Calculated properties

WAl5 in P6_322, 0.2 at% W above stoichiometry
functional: PBEsol + dilute-defect thermodynamics
remark: the same calculation in r2SCAN missed its lab check on diffusion in compounds; a lower path may exist
total effective activation energy Q_c for diffusion parallel to the c axis by the W antisite/vacancy defect pair at 300 °C, sum of formation and migration terms: 3.16 eV